First-principles data

We ran DD-PBE0 on HSE06 geometries on hydrogen in an interstitial position paired with a fluorine-for-oxygen substitution (H_i–F_O) in baddeleyite-type hafnium(IV) oxide (charge -1, spin 1/2, on the O site with 3 Hf at a mean 2.08 Å, about C1 symmetry, nucleus: Hf with 7 O at 2.05 to 2.26 Å, 3.41 Å from the atom with the most spin) (remark: hardly checked against measurements for such a metal; this charge is never the stable one; the orbital term is left out, and may be large; the isotropic part lacks core polarization) and found that its ¹⁷⁷Hf Fermi contact hyperfine interaction is 26.1 MHz and its dipolar ¹⁷⁷Hf hyperfine coupling constant T (A∥ = a_iso + 2T) is -0.58 MHz. We ran DFT-HSE06 on a vacancy on the silicon sublattice (V_Si) in hafnon (hafnium(IV) silicate) (charge -2, spin 1, about C2 symmetry, nucleus: Hf with 8 O at 1.93 to 2.37 Å, 4.42 Å from the atom with the most spin, mean of 2 alike) (remark: this charge is never the stable one; the isotropic part lacks core polarization) and found that its ¹⁷⁷Hf Fermi contact hyperfine interaction is 2.97 MHz and its dipolar ¹⁷⁷Hf hyperfine coupling constant T (A∥ = a_iso + 2T) is 0.37 MHz.